We ran TPSS on CuAg2SiSe4 [I-42m] (remark: doubtful: it includes the strain energy of another functional's geometry) and found that its formation energy is -0.16 eV/atom. We ran DFT-LDA on ZnInCsSe2 [Cmme] (remark: doubtful: it includes the strain energy of another functional's geometry) and found that its formation energy is -0.61 eV/atom.